DFT results

Crystal  Space group  System  Theory  Remark  Result
Pb2SnTi3O9  P-3m1  -  DFT (PBE)  doubtful: it includes the strain energy of another functional's geometry  formation energy -2.42 eV per atom
HfO3Sr  R3m, No. 160  -  DFT (PBE)  doubtful: it includes the strain energy of another functional's geometry  energy per atom referenced to the P4mm structure 0.07 meV per atom
AlNb2Ni  Pmm2, No. 25  external pressure of 8 GPa  DFT (PBE)  -  atomic volume 14.9 Å³ per atom
CuTlO2  P4/mmm  at 12 GPa, started as P4/mmm  DFT (PBE)  doubtful  density of states within about 0.2 eV of the Fermi energy 0.326 states/eV per atom
C2TaTi  R-3m, No. 166  -  DFT (PBEsol)  -  density of states within about 0.2 eV of the Fermi energy 0.297 states/eV per atom; Fermi-surface average of vF 6.729 10⁵ m/s; orientationally averaged unscreened plasma frequency 6.181 eV; in-plane Drude plasma frequency 6.129 eV; unscreened plasma frequency along c 6.284 eV; direction-averaged ρλ 9.378 10⁻¹⁶ Ω m²
Y3Fe2Si3  Cmcm  -  DFT (PBE)  -  formation energy -0.68 eV per atom
C3N3Nb2Ti4  Pm, No. 6  -  PW91  -  density of states within about 0.4 eV of the Fermi energy 0.338 states/eV per atom
Al3Au  Pm-3m, No. 221  -  DFT-LDA  without LO-TO splitting  ω_max(Γ) 309 cm-1
Cd2Mg  C2/m, No. 12  -  DFT (r2SCAN)  -  calculated VBM–CBM gap 0.00 eV
Hg6ZnSeTe6  R3m  +2% biaxial strain in the (0001) plane  DFT (PBE)  -  strain energy per atom 5.487 meV per atom; mean in-plane stress σ∥ (positive = tensile) 1.263 GPa
Sn3STe2  P-3m1  +1% uniaxial strain along [0001]  DFT (PBE)  -  lowest q = 0 optical phonon frequency ν_opt (minus sign if imaginary) -61.78 cm-1
PbSe5Sn4  I4/mmm, No. 139  -  PET-OMAD-S (machine-learned potential)  without LO-TO splitting  ω_max(Γ) 134 cm-1